Simulation summary

the aqueous oxidation of the Si-Ge bond of SiH2(GeH3)-GeH3 (a cluster model of SiGe) by H2O2, 2 further explicit waters, etchant at 1 mol/L, multistep oxidation
functional: PBE0-D3(BJ)/SMD//B3LYP-D4
remark: this method missed its lab check; ωB97M-V's barriers for Ge and SiGe are far above those from measured etch rates
Gibbs energy barrier at 25 °C (largest rise from the reactants or any minimum reached first): 116.3 kJ/mol
log10 of the Eyring rate per bond in s⁻¹ (25 °C, 1 mol/L of etchant): -7.6

WSSe bilayer on the AbA BcB-to-AbA CaC sliding path, upper layer S-W-Se and lower layer Se-W-S (bottom to top), at +4% biaxial strain, sites lettered from the bottom, anions in capitals
functional: DFT (LDA)
remark: not checked against measurements
lattice constant (fixed at the lone layer's with this strain): 3.319 Å
change in the electrostatic potential step (vacuum above minus below): 218.0 mV
switchable 2D polarization (half the magnitude of the change in the vertical dipole per area): 0.965 pC/m
sliding barrier: 21.44 meV per unit cell
sliding barrier per area: 2.248 meV/Å²
peak interlayer shear stress: 601 MPa

splitting of the silicon model compound Si(SiH3)2(OH)-SiH3 at the Si-Si bond by NH3 in water, 3 further explicit waters, etchant at 1 mol/L, a second alternative to the lowest path found, associative path
functional: ωB97M-V/SMD//B3LYP-D4
remark: this method missed its lab check; rough, as a constrained structure stands in for a saddle
Gibbs energy barrier at 25 °C (largest rise from the reactants or any minimum reached first): 127.6 kJ/mol

osmium (Os) (space group P63/mmc), C trapped at a vacancy, C next to 5 Os, including the vacancy's formation, C taken from CH4 with release of H2
functional: PBEsol on rescaled r²SCAN geometries
remark: not checked against measurements
solution energy (without zero-point energy): 6.09 eV
solution energy (with zero-point energy from r2SCAN): 5.54 eV

hydroxylated hexagonal La2O3(0001) (10.0 OH/nm²), surface O atom (bonded to H and 2 La; accepting an H bond from O; 0.2 Å above the adsorbate-free surface's top heavy atom) beside intact adsorbed MeOH, coverage 0.83 per nm²
functional: HSE06 ΔSCF on r²SCAN+rVV10 geometries
remark: its lab check passed, but had no case like this; one of several forms of this termination; the surface is metastable, as it has a lower form; the substrate's O line converged slowly; a bond of the surface opens; a little less sure, as it converged slowly
core-level O 1s binding-energy shift (relative to the substrate's own line): 2.85 eV

bare monoclinic-phase HfO2 (-111) substrate, Cl atom (bonded to Cl) of intact adsorbed Cl2, coverage 0.76 per nm²
functional: r²SCAN+rVV10
remark: at best metastable, as a reacted form is lower
bond length Cl-Cl: 2.06 Å
height above the adsorbate-free surface's top heavy atom: 2.1 Å

pristine Ta(110), O atom (bonded to 3 Ta of the surface) of reacted N2O (split into N2 (on Ta) and O (on Ta)), coverage 0.81 per nm²
functional: r²SCAN on r²SCAN+rVV10 geometries
remark: other products may be lower
Bader charge of O (ground state): -1.24 e
Bader charge of O (with the core hole, counting its charge): -0.81 e
adsorbate's gain of Bader electrons with the core hole (which overstates the charge transfer): 0.56

monoclinic zirconia, N_O–Ti_Zr center, charge +2, spin 1/2, on the O site with 3 Zr at a mean 2.09 Å, about C1 symmetry, nucleus: O with 1 N at 1.36 Å, 2 Zr at 2.26 to 2.28 Å and 1 Ti at 2.28 Å, 1.36 Å from the atom with the most spin
functional: r²SCAN on HSE06 geometries
remark: in a test radical the isotropic part was over 25% off the all-electron value
isotropic ¹⁷O hyperfine coupling a: -22.1 MHz
axial ¹⁷O hyperfine coupling b (A∥ = a + 2b): -20.4 MHz

reaction Ru(dmpd)2* → Ru(dmpd)* + dmpd* on Ru(10-11), dmpd: 2,4-dimethylpentadienyl
functional: RPBE//rev-vdW-DF2
remark: the path may rise further; only an estimate, as no saddle converged
energy of the transition state relative to the gas-phase reactant: 1.02 eV

the reaction CHCCHCCHC* → CHCCHCCH* + C* on Rh(100)
functional: rev-vdW-DF2
remark: this method missed its lab check; the barrier may be too low, as DFT didn't follow the whole path
activation barrier from the adsorbed reactant: 0.96 eV

HfO2 (polar orthorhombic, No. 29) doped with Sr and Nb on 6.25% and 12.5% of the cation sites respectively, stress-free, one quasi-random Hf26Nb4Sr2O64 cell, single domain, axis 1 the long one and 3 along the polarization as counted from fluorite
functional: DFT-HSE06
remark: not checked against measurements
piezoelectric constant d33: -0.9 pm/V
piezoelectric constant d31: -10.4 pm/V
piezoelectric constant d32: -2.3 pm/V
piezoelectric constant d15: -5.4 pm/V
piezoelectric constant d24: 8.1 pm/V
piezoelectric constant d33,f of a clamped film (along c): -3.62 pm/V

amorphous oxide with a metal composition of In:Ga:Zn = 1:2:1, O atom (bonded to 1 In, 1 Ga and 2 Zn; to 1 In, 1 Ga and 1 Zn without the defect; 3.02 Å from the defect) at an O vacancy with one H 3.9 Å away (charge -1; as H on metal; the missing O was bonded to 1 In and 2 Ga; the metals nearest to the vacant site are In at 1.4 Å, Ga at 1.7 Å, Zn at 2.2 Å, Ga at 2.8 Å and Zn at 3.6 Å)
functional: LAK on r²SCAN geometries
remark: such values missed their lab check; a learned potential made the glass; metals trap two of the electrons, and in HSE06 such forms are almost never as stable as charge +1
quadrupole coupling C_Q of ¹⁷O: 2.12 MHz

HO2⁻-mediated oxidation of the Si-Si bond of SiF3-SiF3 (cluster model for Si) in water, 3 further explicit waters, etchant at 1 mol/L, multistep oxidation
functional: r²SCAN-D4/SMD//B3LYP-D4
remark: this method missed its lab check
Gibbs energy of the reactant complex relative to the separated reactants (25 °C): 16.9 kJ/mol
Gibbs energy of the first transition state relative to the separated reactants (Si-O forms, 25 °C): 20.1 kJ/mol
Gibbs energy of the first intermediate relative to the separated reactants (adduct, 25 °C): -100.0 kJ/mol
Gibbs energy of the second transition state relative to the separated reactants (Si-O forms, 25 °C): -87.9 kJ/mol
Gibbs energy of the second intermediate relative to the separated reactants (adduct, 25 °C): -93.3 kJ/mol
Gibbs energy of the third transition state relative to the separated reactants (Si-O forms, Si-Si breaks, O-O breaks and 3 H transfers, 25 °C): -103.9 kJ/mol

an extra Zn atom in amorphous Ni55W45, relaxed from the largest voids, mean over sites
functional: RPBE on r²SCAN geometries
remark: not checked against measurements; a learned potential made the glass
solution energy (against bulk Zn): 0.04 eV

amorphous Ga-Zn mixed oxide with a molar Ga-to-Zn ratio of 1:1, O atom (bonded to 1 Ga and 2 Zn; to 2 Ga and 1 Zn without the defect; 3.28 Å from the defect) at an O vacancy holding two H (charge 0; as two H on metals; the missing O was bonded to 2 Ga and 1 Zn; nearest metals Ga at 1.8 Å, Zn at 2.0 Å, Zn at 3.0 Å, Zn at 3.1 Å and Ga at 3.2 Å)
functional: DFT-r2SCAN
remark: such values missed their lab check; a learned potential made the glass; includes a lasting rearrangement of the glass
quadrupole coupling C_Q of ¹⁷O: -4.97 MHz
field-gradient asymmetry η: 0.74

a-Ga2O3, O atom (bonded to 3 Ga; 2.83 Å from the defect) at an O vacancy holding two H (charge 0; as two H on metals; the missing O was bonded to 3 Ga; nearest metals Ga at 1.9 Å, Ga at 2.2 Å, Ga at 2.6 Å, Ga at 2.7 Å and Ga at 2.9 Å)
functional: DFT-r2SCAN
remark: such values missed their lab check; a learned potential made the glass
quadrupole coupling C_Q of ¹⁷O: 5.48 MHz
field-gradient asymmetry η: 0.31

substitutional Mo (Si site) at the (101) twin boundary of NiSi in the MnP structure, 1.98 solute atoms per nm²
functional: r²SCAN + Landauer transport
remark: this method missed its lab check on pure metals' clean boundaries; a lower structure may exist; may not be converged
specific resistance added to the clean boundary's: 0.83 fΩ m²
specific resistance: 2.51 fΩ m²
mean electron reflection probability: 61.0 %
Landauer conductance per area: 0.2436 ×10¹⁵ S/m²

cubic yttrium oxide, Sb_Y, charge -3, spin 1/2, on the Y site with 6 O at a mean 2.28 Å, about C2 symmetry, nucleus: Y with 6 O at 2.18 to 2.37 Å, 3.29 Å from the atom with the most spin, mean of 2 alike
functional: DD-PBE0 on HSE06 geometries
remark: this charge is never the stable one; the isotropic part lacks core polarization
isotropic ⁸⁹Y hyperfine coupling a: -5.81 MHz
axial ⁸⁹Y hyperfine coupling b (A∥ = a + 2b): -0.73 MHz

the reactant complex of the gas-phase oxidative addition W(CO)5 + HBr → WHBr(CO)5, singlet
functional: ωB97X-D3(BJ)
entropy at 298 K and 1 bar relative to the separated reactants: -116.0 J/(mol K)
total Hirshfeld charge on the first reactant's atoms: -0.24 e

Zn_4 on clean rutile TiO2(110), unreacted with the surface
functional: rev-vdW-DF2
remark: the same calculation in r2SCAN+rVV10 missed its lab check; depends on the slab's thickness; the flat form isn't level
energy of the heaped or upright form less the flat-lying form: 0.33 eV

InAl3As4 (space group P-43m), Fe on In's site, an ordered alloy, with the pure elements as reservoirs
functional: r²SCAN with HSE06 band edges
remark: not checked against measurements
formation energy with Fermi level in mid gap: 1.50 eV
most stable charge with Fermi level in mid gap: 0.00 e

amorphous In-Ga-Zn oxide (In:Ga:Zn = 3:2:1), metal atom (of those within 4 Å) whose 1s level changes most at an O vacancy (charge +2)
functional: DFT-r2SCAN
remark: such values missed their lab check; a learned potential made the glass; most sites include a lasting rearrangement of the glass
size of the quadrupole coupling C_Q of ⁶⁷Zn (mean over 9 sites where that is Zn): 39.6 MHz
size of the quadrupole coupling C_Q of ⁶⁷Zn (lowest of 9 sites where that is Zn): 19.3 MHz
size of the quadrupole coupling C_Q of ⁶⁷Zn (highest of 9 sites where that is Zn): 49.5 MHz
scatter (1σ) of the size of the quadrupole coupling C_Q of ⁶⁷Zn (over 9 sites where that is Zn): 11.7 MHz
size of the quadrupole coupling C_Q of ⁶⁷Zn (mean over the 4 sites where it's bonded to 3 O): 47.7 MHz
size of the quadrupole coupling C_Q of ⁶⁷Zn (mean over the 4 sites where it's bonded to 4 O): 36.6 MHz

HfZrO4 (space group Pc), La on Hf's site, net spin 2 μB at charge +1 and 1 μB at charge 0
functional: DD-r²SCAN
remark: the same atoms are lower as another defect; from an extrapolated curve; such values missed their lab check
relaxation energy (charge +1, from the geometry of charge 0): 1.16 eV
Huang Rhys factor (charge +1, from the geometry of charge 0): 36

amorphous Ga-Zn mixed oxide with a molar Ga-to-Zn ratio of 2:1, O atom (bonded to 3 Ga; 2.95 Å from the defect) at interstitial H (charge -1; as H on metal; nearest metals Ga at 1.5 Å, Zn at 2.4 Å, Ga at 2.5 Å, Ga at 2.9 Å and Ga at 3.3 Å)
functional: DFT-r2SCAN
remark: such values missed their lab check; a learned potential made the glass; usually not the lowest form at this charge
quadrupole coupling C_Q of ¹⁷O: 4.28 MHz
field-gradient asymmetry η: 0.84